Simulation summary

Calculations on an interstitial O2 molecule in amorphous InGaZnO4 (charge -1, as a superoxide ion, with O bonded to no metal, and O bonded to Ga at 2.04 Å, In at 2.23 Å) with r²SCAN (remark: a learned potential made the glass) yield an O–O bond length of 1.327 Å, a highest harmonic LVM wavenumber of the defect in a rigid host of 1151 cm⁻¹ and an average Bader effective charge of the O in question of -0.38 e.